crystal  symmetry  system  functional  remark  result
CoCu3  C2/m  -  HSE06 hybrid DFT  -  theoretical band gap 0.0 eV
InGa4PSb4(11-20) surface  R3m, #160  4.3 Å film  GGA-PBEsol  -  ionization energy 5.0 eV
TbSeO3Cl(0 1 0) surface  Pnma, #62  3.5 Å film  HISS  -  largest spin moment on one atom 5.868 μB
MoVSn2S8  P3m1, #156  Br_S (site 2 of 8), 1 in 32  r²SCAN+D3(BJ)  doubtful: the average over energy may be far from the value at the Fermi level itself, and can even change the other way  spin polarisation near the Fermi level 24.32 %
Y3TaPt12  P4/mmm, #123  Pt_Y[0] (site 2 of 2), 32-atom cell, from the pure elements  HSE06 hybrid DFT  doubtful: it includes the strain energy of another functional's geometry  formation energy 5.1 eV
Sr4IrAu(1 0 1) surface  P4/mmm, #123  8.5 Å film  GGA-PBEsol  -  work function 2.6 eV
BaO6Cl2  Fdd2, #43  -  r2SCAN meta-GGA  -  theoretical band gap 5.9 eV
Sc4CS3  I4/mmm  -  HSE06 hybrid DFT  -  density of states within about 0.2 eV of the Fermi level 0.301 states/eV per atom
KAgReCl6  P312, #149  -  r2SCAN meta-GGA  -  volume 29 Å³/atom
W2ReO9  Cmmm, #65  Vac_O[0] (site 4 of 4), 24-atom cell  GGA-PBEsol  -  density of states within about 0.4 eV of the Fermi level 0.378 states/eV per atom
Li2BaCaBi2  C2/m, #12  -  PET-OMat-S (machine-learned potential)  -  bulk modulus 29 GPa
V4Rh5  I4/mmm, #139  -  r2SCAN meta-GGA  -  volume 14 Å³/atom
La6GeBi2Te3  C2/m, #12  Bi_i[0], 36-atom cell  r2SCAN meta-GGA  -  largest shift of a host atom 2.429 Å
LuZn2(1 1 0) surface  Imma, #74  7.3 Å film  HSE06 hybrid DFT  -  work function 3.4 eV
CsPdBr3  C2/m, #12  -  GGA-PBEsol  -  transverse speed of sound in a polycrystal 0.894 km/s; elastic Debye temperature 90.45 K
LaBi3(1 0 0) surface  I4/mmm, #139  4.7 Å film  r2SCAN meta-GGA  -  density of states within about 0.2 eV of the Fermi level 0.605 states/eV per atom